Crystal  Symmetry  System  Method  Remark  Surface energy [J/m²]
CaH2F4(010) surface  Fddd  5.0 Å slab  LDA  doubtful: it includes the strain energy of another functional's geometry  0.6
Sc3CoCu2  Cmmm  (010) surface, 6.7 Å film  r2SCAN  doubtful: it includes the strain energy of another functional's geometry  1.4